Calculated properties

1. BaAgAuTe2 [Cmme]: r2SCAN+SOC directionally averaged hole effective mass (harmonic mean) 0.327 m_0
2. Pt3SO5 [R3]: TASK directionally averaged hole effective mass (harmonic mean) 1.725 m_0
3. Tl2H2I3Br [Fmm2]: PBEsol directionally averaged hole effective mass (harmonic mean) 0.412 m_0, Voigt–Reuss–Hill shear modulus 6.51 GPa, VRH-averaged elastic modulus E 17.14 GPa, highest phonon frequency at q = 0 for the cell used in the calculation 1127 cm^-1, energy relative to the composition-weighted average of TlHBr2 and TlHI2 in their I4/mcm forms 3.168 meV per atom, polycrystalline Poisson's ratio ν (Hill average) 0.317
4. Li2CaOSe [P4/mmm]: LDA (VWN) directionally averaged hole effective mass (harmonic mean) 0.667 m_0
5. K4SnPbSe2Te2 [Pm]: TM directionally averaged hole effective mass (harmonic mean) 0.515 m_0
6. ordered AlP0.875As0.125 [R3m]: LDA directionally averaged hole effective mass (harmonic mean) 0.406 m_0
7. Cd2HgSe2S [Cm]: r2SCAN directionally averaged hole effective mass (harmonic mean) 0.192 m_0, highest phonon frequency at q = 0 for the cell used in the calculation 266.1 cm^-1
8. Pb3Sn3SeS5 [Cm]: r2SCAN+rVV10 directionally averaged hole effective mass (harmonic mean) 0.443 m_0, highest phonon frequency at q = 0 for the cell used in the calculation 236.1 cm^-1, energy relative to the composition-weighted average of PbSnSe2 and PbSnS2 in their R3m forms 0.895 meV per atom
9. strontium orthosilicate [I4/mmm]: AM05 directionally averaged hole effective mass (harmonic mean) 1.163 m_0
10. GaAlPSb [Pmm2]: r2SCAN directionally averaged hole effective mass (harmonic mean) 0.197 m_0
11. InC3O6H3 [R3m]: HLE16 (remark: doubtful) directionally averaged hole effective mass (harmonic mean) 1.972 m_0
12. CsZnAs [P6_3/mmc]: r2SCAN+D3(BJ) directionally averaged hole effective mass (harmonic mean) 0.142 m_0
13. Ga4P2AsSb [P-4m2]: HLE17 directionally averaged hole effective mass (harmonic mean) 0.137 m_0
14. LaLu3S8 [P1]: rev-vdW-DF2 directionally averaged hole effective mass (harmonic mean) 0.997 m_0
15. W2Se3Te [P-6m2]: PBEsol directionally averaged hole effective mass (harmonic mean) 0.727 m_0
16. Zn2Cd3SSe4 [Imm2]: WC directionally averaged hole effective mass (harmonic mean) 0.187 m_0
17. K3La3S3Te2Se [Cm]: N12 directionally averaged hole effective mass (harmonic mean) 0.840 m_0, energy relative to the composition-weighted average of KLaSSe and KLaSTe in their R3m forms 4.246 meV per atom
18. NaHSeO4 [I-4]: TASK (remark: doubtful) directionally averaged hole effective mass (harmonic mean) 3.513 m_0
19. yttrium niobate [I4_1/amd]: LDA directionally averaged hole effective mass (harmonic mean) 1.497 m_0
20. Ca2Zn2O2SeTe [P3m1]: PBEsol directionally averaged hole effective mass (harmonic mean) 0.292 m_0, Voigt–Reuss–Hill shear modulus 28.87 GPa, VRH-averaged elastic modulus E 74.75 GPa, elastic stiffness constant C11 114.7 GPa, elastic stiffness constant C12 50.19 GPa
21. NaLuPo2 [R-3m]: TASK directionally averaged hole effective mass (harmonic mean) 0.295 m_0
22. NaGaGeS4 [I-4]: LDA directionally averaged hole effective mass (harmonic mean) 0.886 m_0
23. BaSrCdTeO6 [Cm]: PBEsol (remark: doubtful) directionally averaged hole effective mass (harmonic mean) 2.025 m_0
24. ScSeH [P-6m2]: LDA directionally averaged hole effective mass (harmonic mean) 0.075 m_0, Voigt–Reuss–Hill shear modulus 88.84 GPa, VRH-averaged elastic modulus E 209.8 GPa, elastic stiffness constant C11 221.7 GPa, elastic stiffness constant C12 56.44 GPa